Computed values

| crystal | system | theory | remark | result |
|---|---|---|---|---|
| Si(110), H-capped at every top Si atom, with I in place of 4.8 H per nm² | reaction H(surface) + 1/2 I2(g) → I(surface) + 1/2 H2(g), in-plane supercell area: 1.25 nm2 | RPBE//r2SCAN+rVV10 | r2SCAN+rVV10 missed its lab check on metals | mean reaction energy between zero coverage and this coverage -0.36 eV |
| amorphous Ga2O3 | reaction Ga-O + H2S → Ga-SH + H-O of one molecule with one Ga-O bond, at one 1.85 Å bond picked as typical, with the attacked Ga bonded to 5 O, and the leaving O to 2 Ga at an angle of 126° to the bond | r2SCAN+rVV10 | a learned potential made the glass; other bonds change too | change in zero-point energy on forming the prereaction complex from the gas-phase molecule and the empty glass 0.14 eV |
| a-InGaZnO4 (cooling rate 3 K/ps) | O atom (neighbours Ga at 1.82 Å (which has 4 O), Zn at 1.90 Å (4 O), Zn at 1.94 Å (4 O)), defect-free quenched configuration #7, spectral broadening 1 eV, measured ZnO peak used as the energy calibration standard | LAK with a full core hole on r2SCAN geometries | not checked against measurements; a learned potential made the glass | O K-edge XANES peak height (absolute cross section, peak 1 of 2) 1.08 Mb; O K-edge XAS peak cross-section (peak 2 of 2) 0.52 Mb |
| gas-phase abstraction Ni(tmeda)Cl2 + Cl → Ni(CH3N(CH3)CH2CHN(CH3)CH3)Cl2 + HCl | tmeda: tetramethylethylenediamine | transition-state theory with Eckart tunneling on PW6B95-D3(BJ)//ωB97X-D3(BJ) | not checked against measurements; spin-contaminated; part of the path wasn't followed, so the barrier may be higher; overstated, as the saddle lies below the reactants | log10 k at 100 °C (high-pressure limit, k in cm³ molecule⁻¹ s⁻¹) -9.4; log10 k at 200 °C (high-pressure limit, k in cm³ molecule⁻¹ s⁻¹) -9.4; log10 k at 300 °C (high-pressure limit, k in cm³ molecule⁻¹ s⁻¹) -9.3; log10 k at 400 °C (high-pressure limit, k in cm³ molecule⁻¹ s⁻¹) -9.4 |